DFT results

With HSE06 on r2SCAN geometries, we obtain for an O atom (bonded to 1 In, 1 Ga and 1 Zn; 3.02 Å from the defect) at interstitial H (charge -1; as H on metal; nearest metals Zn at 1.6 Å, In at 2.1 Å, Zn at 2.1 Å, Ga at 3.0 Å and In at 3.2 Å) in amorphous InGaZnO4 of low density (4.75 g/cm³) (remark: such values missed their lab check; a learned potential made the glass; usually not the lowest form at this charge) a ¹⁷O quadrupole coupling constant (C_Q) of 4.13 MHz.